Calculated properties

B3LYP-D4/C-PCM predicts that the TS2 structure on the Ti–O cleavage pathway of Ti(OH)<sub>3</sub>-OTi(OH)<sub>3</sub> (a molecular model of TiO<sub>2</sub>) reacting with HF in water (no further explicit waters, etchant at 1 mol/L, a path on which the metal first binds the new group; at this point: 2 H transfers) has a distance between the central Ti and the leaving O of 1.931 Å and a magnitude of the unstable-mode frequency of 491 cm-1.

ωB97X-D3(BJ) gives the gas-phase protolysis Ti(N(CH3)2)3Cp + HCOOH → Ti(N(CH3)2)2(HCOO)Cp + HN(CH3)2 a Ti–O internuclear separation for the new bond in the first-listed product of 2.19 Å, a Mayer bond index for the Ti-O bond formed in the first product of 1.03, a Hirshfeld atomic charge of titanium in product 1 of 0.43 e, a r_H–N (new bond in product 2) of 1.01 Å and a Mayer bond order of the new H-N bond in the second product of 0.98.

B3LYP-D4/C-PCM gives the second transition state in the aqueous cleavage of the Ti-O bond of Ti(OH)3-OSi(OH)3 (a cluster model of a silicate of Ti) by H3PO4 (3 further explicit waters, etchant at 1 mol/L, a path on which the metal first binds the new group; at this point: Ti-O forms) a distance between the central Ti and the leaving O of 1.800 Å, a magnitude of the unstable-mode frequency of 79 cm-1, an incipient Ti–O bond length of 3.113 Å and a bond angle between the attacking and departing groups of 84 degrees.

B3LYP-D4/C-PCM predicts that the second transition state in the aqueous cleavage of the Ti-O bond of Ti(OH)3-OTi(OH)3 (a cluster model of TiO2) by two HF (3 further explicit waters, etchant at 1 mol/L, its parts already together, a path on which the metal first binds the new group; at this point: Ti-F forms) has a distance between the central Ti and the leaving O of 1.888 Å, a magnitude of the unstable-mode frequency of 99 cm-1, an incipient Ti–F bond length of 2.779 Å and a bond angle between the attacking and departing groups of 77 degrees.

B3LYP-D4/C-PCM predicts that the second transition state for Ti–O bond breaking in TiO<sub>2</sub> wet etching by aqueous F⁻ (cluster model Ti(OH)<sub>3</sub>-OTi(OH)<sub>3</sub>) (6 further explicit waters, etchant at 1 mol/L, a path on which the metal first binds the new group; at this point: Ti-O breaks) has a distance between the central Ti and the leaving O of 2.793 Å and a magnitude of the unstable-mode frequency of 78 cm-1.

ωB97X-D3(BJ) gives the gas-phase reaction Ti(OH)<sub>2</sub>Cl<sub>2</sub> + H<sub>2</sub>O → Ti(OH)<sub>3</sub>Cl + HCl a Ti–O internuclear separation for the new bond in the first-listed product of 1.78 Å, a Mayer bond index for the Ti-O bond formed in the first product of 1.10, a Hirshfeld atomic charge of titanium in product 1 of 0.64 e, a r_H–Cl (new bond in product 2) of 1.28 Å and a Mayer bond order of the new H-Cl bond in the second product of 0.99.